Crystal, Symmetry, Method, Drude plasma energy ħΩ_p [eV], Root mean square (RMS) electron velocity on the Fermi surface [×10⁵ m/s], Electrical resistivity times electron MFP [×10⁻¹⁶ Ω m²], Minimum plasma energy ħω_p [eV], "ωp,max [eV]", Product of bulk resistivity and mean free path (ρ0λ) along the optimal axis [×10⁻¹⁶ Ω m²]
LaPdAlN, P4/nmm, r²SCAN, 4.42, 6.32, 16.7, 4.41, 4.45, 16.0
EuAuCd, Pnma, r²SCAN, 2.47, 2.84, 25.5, 2.16, 2.74, 22.7
CaAu8Sb3, P1, r²SCAN, 2.99, 4.46, 26.6, 2.86, 3.08, 25.5
Sr8Au2In, C2/m, r²SCAN, 1.92, 2.81, 41.0, 1.72, 2.12, 36.8